| Formula | Case | Theory | Remark | Result |
|---|---|---|---|---|
| the aqueous oxidation of the Ge-Si bond of Ge(SiH3)2(OH)-SiH3 (a cluster model of SiGe) by H2O2 | 3 further explicit waters, etchant at 1 mol/L, multistep oxidation | ωB97M-V/C-PCM//B3LYP-D4 | this method missed its lab check; the change with temperature is unreliable; ωB97M-V's barriers for Ge and SiGe are far above those from measured etch rates | log10 of the per-bond transition state theory rate in s⁻¹ at 80 °C in 1 M etchant -1.4 |
| aqueous cleavage of the Si-O bond of Si(CH2Cl)(CH3)2-OSiH3 (a cluster model of a silylated oxide or low-k film) by HF | associative pathway, 3 additional explicit waters, etchant concentration 1 mol/L | r2SCAN-D4/SMD//B3LYP-D4 | this method missed its lab check; the change with temperature is unreliable | log10 of the per-bond transition state theory rate in s⁻¹ at 80 °C in 1 M etchant -2.7 |
| the aqueous cleavage of the Si-O bond of SiF3-OSiH3 (a cluster model of SiO2) by H2O2 (keeping its O-O bond) | 3 further explicit waters, etchant at 1 mol/L, associative path | PBE0-D3(BJ)/SMD//B3LYP-D4 | this method missed its lab check; the change with temperature is unreliable | log10 of the per-bond transition state theory rate in s⁻¹ at 80 °C in 1 M etchant 1.7 |
| the aqueous cleavage of the Si-Si bond of SiF3-SiH2PH2 (a cluster model of phosphorus-doped silicon) by F⁻ | 3 further explicit waters, etchant at 1 mol/L, associative path | LC-ωPBE-D3(BJ)/SMD//B3LYP-D4 | this method missed its lab check; the change with temperature is unreliable | log10 of the per-bond transition state theory rate in s⁻¹ at 80 °C in 1 M etchant 0.2 |
| aqueous-phase Si–N bond scission in the SiCN cluster model Si(CH3)2(NH2)-NHSiH3 by HF in the presence of H3PO4 | 3 extra explicit H2O, [preassociated etchant] = 1 M, associative mechanism | LC-ωPBE-D3(BJ)/SMD//B3LYP-D4 | this method missed its lab check; the change with temperature is unreliable; ωB97M-V's Si-N barriers are far below those from measured etch rates | lg(k/s⁻¹) per bond from Eyring theory at 80 °C and c(preassociated etchant) = 1 mol/L 7.8; lg(k/s⁻¹) per bond from Eyring theory at 160 °C and c(preassociated etchant) = 1 mol/L 8.8 |
| splitting of the silicon–hydrogen bond of SiH(SiH3)2–H (a cluster mimicking silicon) by the F⁻ anion in water | associative pathway, 6 additional explicit waters, etchant concentration 1 mol/L | PBE0-D3(BJ)/SMD//B3LYP-D4 | this method missed its lab check; the change with temperature is unreliable | log10 of the per-bond transition state theory rate in s⁻¹ at 80 °C in 1 M etchant -4.0 |
| the aqueous cleavage of the Si-N bond of SiF3-NHSiH3 (a cluster model of silicon nitride) by HF | 2 further explicit waters, etchant at 1 mol/L, associative path | PBE0-D3(BJ)/SMD//B3LYP-D4 | this method missed its lab check; the change with temperature is unreliable; rough, as its top isn't a saddle; ωB97M-V's Si-N barriers are far below those from measured etch rates | log10 of the per-bond transition state theory rate in s⁻¹ at 80 °C in 1 M etchant 6.4 |
| the aqueous oxidation of the Si-Si bond of SiF3-SiH2F (a cluster model of silicon) by H2O2 | 3 further explicit waters, etchant at 1 mol/L, multistep oxidation | ωB97M-V/C-PCM//B3LYP-D4 | this method missed its lab check; the change with temperature is unreliable | log10 of the per-bond transition state theory rate in s⁻¹ at 80 °C in 1 M etchant 4.3 |